Computed values

Task: estimate the r²SCAN result for the (010) In4GaP4As surface in Imm2 (8.2 Å thick film).
Answer: ionization potential (IP) 5.3 eV

Q: What does rev-vdW-DF2 give for the (11-20) Rb2KAt3 surface in P-3m1 (10.4 Å thick film)?
A: The ionization potential (IP) is 5.1 eV.

Q: What does r²SCAN give for the (100) surface of AgCd2AlS4 in I-42m (11.5 Å film)?
A: The ionization potential (IP) is 6.6 eV.

Q: What does r2SCAN+rVV10 give for the (010) LaCoC2 surface in Cc (10.8 Å thick film)?
A: The ionization potential (IP) is 3.0 eV.